At the r2SCAN+U level, LaCuO3 (No. 62) shows an energy above competing phases of 55 meV/atom.

At the r²SCAN level, ScMo2C3 (No. 194) shows an energy of formation of -0.35 eV per atom.

According to r²SCAN, YRh5 (No. 191) has a net moment of 0.00 μB per atom.

At the r2SCAN+rVV10 level, the (012) surface of Cs2TlAs7 (P212121) shows a surface energy of 0.26 J/m².

According to r²SCAN, the (11-22) facet of ScB3 (No. 191) has a work function of 2.78 eV.

According to r²SCAN, the (11-26) facet of Hf3CN (No. 148) has a surface energy of 2.26 J/m².

At the a photodiode's simulation (drift-diffusion, with HSE06's gap and carriers and r2SCAN's spectrum) level, Bi3InS6 (No. 160) shows a photodiode bandwidth of 4.72 GHz, a bandwidth-efficiency product of 2.45 GHz, a saturation current density of 1411.6 A/cm² and a quantum efficiency at 980 nm of 52 %.

According to r2SCAN+U, the (010) facet of K3VO4 (No. 62) has a surface energy of 0.37 J/m².